Calculated properties

compound & symmetry & case & method & remark & result & experiment \\
\hline
rock-salt InN & Fm-3m & -1.6% uniaxial strain along [001] & GGA-PBE & - & mass density 8.244 g/cm3; ⟨dNN⟩ 2.316 Å; shortest In–neighbor distance in the first coordination shell 2.316 Å; longest In–neighbour distance in the first coordination sphere 2.367 Å; mean lateral strain ε_lat 0.527 % & unstrained InN (hexagonal, P63mc): density = 6.88 g/cm³ (298 K) \\
ordered In0.5Al0.5N & P3m1, trigonal & - & PW91 & - & electron effective mass m* 0.12 m_0 & - \\
Au2Cu2In3Sn & Pmm2, orthorhombic & +2% equibiaxial strain in (010), other strain components zero & r²SCAN & - & ⟨dNN⟩ 2.733 Å; shortest Cu–neighbor distance in the first coordination shell 2.676 Å; longest Cu–neighbour distance in the first coordination sphere 3.134 Å & - \\
Ga4Al4N3As5 & Pm & - & GGA-PBEsol & - & mean distance d_avg of the 4 nearest atoms from the N site 2.039 Å & - \\
ordered Cd0.2Mg0.8Se & I-4m2, tetragonal & - & PET-OMat-S (machine-learned potential) & - & mean atomic volume 28 Å^3/atom & - \\
ordered LaSb0.25As0.75 & Pm-3m, cubic & - & PET-MAD-S 1.6 (machine-learned potential) & - & lowest ω_opt(Γ) (< 0 if imaginary) 65.37 cm⁻¹ & - \\
CoAl3 & P4/mmm, tetragonal & +2.4% strain along [100], no Poisson relaxation & GGA-PBE & - & lowest ω_opt(Γ) (< 0 if imaginary) 78.79 cm⁻¹ & - \\
selenium(IV) oxide (SeO2) & Pmc21, orthorhombic & biaxially strained by -1% in the (001) plane & HSE06@PBE & - & calculated band gap 5.1 eV & - \\
alpha-quartz-type beryllium difluoride & - & - & GGA-PBEsol & without LO-TO splitting & highest Γ-point phonon frequency 859 cm⁻¹ & - \\
Mn2Pt2SnSb & R3m, rhombohedral & - & GGA-PBEsol & - & lattice constant a 4.326 Å; unit-cell parameter c 21.21 Å; mass density 10.73 g/cm3; ⟨dNN⟩ 2.639 Å & - \\
Cu3Ni3In2Sb2 & Pmm2, orthorhombic & biaxially strained by -2.4% in the (001) plane & GGA-PBEsol & - & mean atomic volume 16 Å^3/atom & - \\
YSc2In3N6 & C2/m, monoclinic & biaxially strained by +0.5% in the (010) plane & PW91 & doubtful & hole effective mass (harmonic mean over directions) 0.688 m_0 & - \\
Hf4ZnPbC2 & P-6m2, hexagonal & - & GGA-PBEsol & - & mean density of states in a window of roughly ±0.2 eV centred on EF 0.396 states/eV per atom & - \\
Gd2AuAs4 & P-4m2, tetragonal & - & GGA-PBEsol & - & mean density of states in a window of roughly ±0.2 eV centred on EF 0.481 states/eV per atom; DOS spin polarization near EF -8.75 %; maximum local spin moment 6.770 μB & - \\
MgZnSi2O6 & R3 & - & GGA-PBE & - & mean atomic volume 9 Å^3/atom & - \\
Ba2SbVO6 & Amm2, orthorhombic & - & GGA-PBE & - & mean atomic volume 24 Å^3/atom & - \\